Calculated properties

formula & space group & case & method & remark & result \\
\hline
gaseous WH2Cl2⁻ & - & quartet, anion of: dichlorodihydridotungsten & ωB97M-V//ωB97X-D3(BJ) & the doublet is spin-contaminated, so the true gap may differ much & E$_{elec}$(S = 1/2) − E$_{elec}$(S = 3/2) 0.41 eV \\
hydroxylated monoclinic ZrO$_{2}$(-111) surface (4.5 bridging OH/nm²) & - & C atom (bonded to 3 H and C) of intact adsorbed EtSH, coverage 0.75 × 10¹⁴ cm⁻² & r²SCAN ΔSCF on r²SCAN+rVV10 geometries & not checked against measurements; at best metastable, as a reacted form is lower & C 1s XPS chemical shift from C bound to 3 H and one C in gas-phase CH3CH2SH -0.83 eV; initial-state part of the C 1s shift (relative to C bonded to 3 H and C in gaseous EtSH) 0.31 eV; final-state (screening) part of the C 1s shift (relative to C bonded to 3 H and C in gaseous EtSH) -1.14 eV \\
amorphous In-Ga-Zn oxide (In:Ga:Zn = 2:1:1) & - & Zn atom (bonded to 4 O at 1.91 to 2.13 Å), defect-free, quenched sample 5 & HSE06 on r²SCAN geometries & such values missed their lab check; a learned potential made the glass & zinc-67 quadrupolar coupling C_Q 28.7 MHz \\
AlH(CH$_{3}$)$_{2}$ + SiH$_{2}$Cl$_{2}$ → AlH(CH$_{3}$)Cl + SiH$_{2}$ClCH$_{3}$ (gas-phase ligand exchange) & - & - & transition-state theory with Eckart tunneling on PBE0-D3(BJ)//ωB97X-D3(BJ) & not checked against measurements & log10(k$_{∞}$/cm³ molecule⁻¹ s⁻¹) at 100 °C -23.5; log10(k$_{∞}$/cm³ molecule⁻¹ s⁻¹) at 200 °C -21.8; log10(k$_{∞}$/cm³ molecule⁻¹ s⁻¹) at 300 °C -20.6; log10(k$_{∞}$/cm³ molecule⁻¹ s⁻¹) at 400 °C -19.7 \\
amorphous GaF3 & - & reaction Ga(CH3)3* → Ga vacancy + Ga(CH3)3(g) at a top Ga atom (originally bonded to 5 F), 1.39 nm² cell & RPBE//r²SCAN+rVV10 & not checked against measurements; a state may be metastable; one site of one small amorphous model & desorption energy of the volatile etch product 1.40 eV \\
zinc blende Si$_{0.5}$Ge$_{0.5}$ & - & vacancy–F complex (V$_{Ge}$–F$_{i}$), ordered alloy, total magnetic moment 0 μB for q = +1 and 1 μB for q = 0 & HISS & the same atoms are lower as another defect; one charge is never the lowest (negative U) & mass-weighted lattice relaxation ΔQ between the +1 and 0 charge states 2.69 amu^½ Å; largest atomic displacement between the +1 and 0 charge states 0.23 angstrom \\
wurtzite GaN & P63mc & Ge on Ga's site next to interstitial F, charge 0 & r2SCAN & - & Bader charge of one Ga atom 3.5 Å from the defect center 1.62 e; Bader charge of one Ga atom 4.0 Å from the defect center 1.61 e; mean QTAIM charge q(Ga) of 2 atoms 4.8 Å from the centre of the defect 1.61 e \\
intermediate of the gas-phase reaction HfCl4 + SiH3OSiOSiH3 → Hf(SiCl(OSiH3)2)Cl3 & - & singlet, with both the old and the new bonds; second reactant: a molecular model of a twofold Si, which is a silylene; surface modeled: silica & r²SCAN-D4//ωB97X-D3(BJ) & not checked against measurements & H − H(separated reactants) at 298 K -93.4 kJ/mol \\
threefold-coordinated Si atom bonded to two Si and one O, close to the interface of HfO$_{2}$/SiO$_{2}$ on Si(001) & - & 0.5 Å into the Si from interface 4, the lower (001) face of Si against SiO2, total charge 0, reaction: Si-H → bare Si + H on a nearby anion & HISS & one path at one site in one model; the same calculation in HSE06 missed its lab check & E$_{a}$ (forward) 2.93 eV \\
gallium-doped TiO$_{2}$ anatase (2 Ga in place of titanium and 1 vacant oxygen site in 24 formula units) & - & lowest-energy configuration found, zero stress, space group Pm & HSE06 on r²SCAN+rVV10 geometries & not checked against measurements & theoretical VBM–CBM gap 3.87 eV \\
BeTe & F-43m & antiphase boundary on (110), repeated every 30 Å & HSE06 on r²SCAN geometries & not checked against measurements & theoretical band gap reduction 2.191 eV; ΔE$_{v}$ relative to the perfect crystal 1.128 eV; conduction-band-edge shift with respect to the defect-free crystal, ΔE$_{CBM}$ -1.064 eV; theoretical band gap of the unfaulted crystal 2.690 eV \\
unimolecular decomposition of SeOF(g) to SeF(g) and O(g) & - & - & ωB97M-V//ωB97X-D3(BJ) & not checked against measurements & BDE at 0 K 4.26 eV \\
tetragonal HfO$_{2}$ in P42/nmc with Y at 12.5% and Si at 6.25% of the cation sites and O vacancies at 3.12% of the O sites for charge neutrality & - & no applied stress, one SQS realization with cell contents Hf$_{26}$Y$_{4}$Si$_{2}$O$_{62}$ & LDA & the same calculation in r2SCAN+rVV10 missed its lab check; the polar phase is strongly distorted & total energy difference with respect to the polar Pca2_1 polymorph -65.8 meV per formula unit \\
Co at the Cu(111)/β-Si$_{3}$N$_{4}$(0001) coincidence interface & - & one solute atom per 0.50 nm², with Si$_{3}$N$_{4}$ strained -0.3% and -0.3% to fit a 9:1 surface-cell match at 0° rotation & RPBE & the same calculation in r2SCAN missed its lab check; an idealized interface, with no sites tried inside the Si3N4; the conductor would break within itself first; the fracture surfaces are metastable & free-surface minus interface segregation energy per solute atom (Rice-Wang, negative = embrittling), with the solute on the Cu fracture surface 0.37 eV \\
bare CoSi2(111), ending in a Si-Co-Si trilayer & - & C atom (bonded to H and 2 C, and to Si of the surface) of intact adsorbed MgCp2, coverage 0.91 per nm² & r²SCAN ΔSCF on r²SCAN+rVV10 geometries & its lab check passed, but had no case like this; partly dissociated, with a bond stretched by over 18% & C 1s core-level binding energy relative to E$_{F}$ (calibrated against one experimental peak) 284.35 eV \\
Co atom at the Cu/Ta$_{2}$N coincidence interface with Cu(111) parallel to Ta-terminated trigonal Ta$_{2}$N(0001) & - & solute in place of Cu, 1.0 Å away from the interface plane, areal density one solute per 0.72 nm², 13:9 cell matching, rotation angle 13.9°, Ta$_{2}$N in-plane strains of -1.2% and -1.2% & r2SCAN & not checked against measurements; an idealized interface, with no sites tried inside the Ta2N & segregation energy relative to a substitutional site in bulk Cu (negative = favorable segregation) -0.26 eV \\
CuAu-I ordered In$_{0.5}$Ga$_{0.5}$As & P-4m2, no. 115 & vacancy–H complex (V$_{As}$–H$_{i}$), In and Ga in alternate (001) planes (the real alloy is mostly random), charge +2, atom: Ga with 3 As at 2.40 to 2.41 Å, 3.1 Å from the defect & PBEsol ΔSCF on r²SCAN geometries & such values missed their lab check, which had only other elements; one k-point can split like atoms by about 0.3 eV & Ga 2p core-level shift relative to the perfect crystal 0.78 eV \\
amorphous In-Ga oxide (In:Ga = 1:1) & - & Ga atom (bonded to 4 O at 1.83 to 1.90 Å) (the lower in coupling of 2 such), defect-free, quenched sample 3 & LAK on r²SCAN geometries & such values missed their lab check; a learned potential made the glass; the sign means little, as η is near 1 & quadrupole interaction constant C_Q of the ⁷¹Ga nucleus -14.5 MHz \\
a free-standing (100) film of 6 cation layers cut from monoclinic (P21/c) HfO2 & - & with 2 HF taken up on each face per 27 Å² cell & HSE06 on r²SCAN+rVV10 geometries & not checked against measurements; sensitive to the arrangement of H & absolute vacuum-level difference between the two surfaces 0.00 eV; ionization energy shift with respect to the bare film (referenced to the bulk band edge, average of both faces) 0.11 eV \\
the fcc Rh(111) / 3 atomic planes of N-terminated rock-salt TiN(111) / fcc Rh(111) junction & - & listed from the bottom up, matched at 9:7:9 surface cells, strained by up to 1.2%, each crystal's close-packed rows turned from the last one's by 19° then 19°, the two leads aligned & r²SCAN + Landauer transport & this method missed its lab check on sharp joins of pure metals; an idealized interface; it has moments that may be an artifact & area-normalized resistance 2.71 fΩ m²; mean electron reflectance 85.6 %; Landauer conductance divided by cross-sectional area 0.3160 ×10¹⁵ S/m² \\
the gas-phase dissociative electron attachment e⁻ + SiMe(OH) → SiMe⁻ + OH & - & - & B2GP-PLYP-D3(BJ)//ωB97X-D3(BJ) & not checked against measurements & reaction threshold energy from thermochemistry at 0 K 4.45 eV \\
c-Si & - & B–In complex (B$_{Si}$–In$_{Si}$), charge -1, spin 1/2, about C3v symmetry, nucleus: In with 1 B at 2.46 Å and 3 Si at 2.56 Å, part of the defect, 2.46 Å from the atom with the most spin & HSE06 & - & spin density integrated over the atom's Voronoi cell 0.117 electrons; atomic s spin population ρ$_{s}$ (PAW sphere) 0.006 electrons; p-orbital spin population in the atom's PAW sphere 0.160 electrons; d-orbital spin population in the atom's PAW sphere 0.013 electrons \\
AlMe3 adsorbed on AlN(0001), with OH on three in four of the top Al atoms and H2O on the rest & - & associative (non-dissociative) adsorption at 1.00 nm⁻² & r²SCAN+rVV10 & not checked against measurements; the slab has an unscreened polarization field; counts from the monomer, though the vapour can be largely dimers; the surface is metastable, as it has a lower form & electronic adsorption energy ΔE$_{ads}$, exothermic negative -1.38 eV \\
the gas-phase dissociation AlCl(OMe)⁺ → Al(OMe) + Cl⁺ & - & - & ωB97M-V//ωB97X-D3(BJ) & not checked against measurements & energy of dissociation at 0 K 8.58 eV \\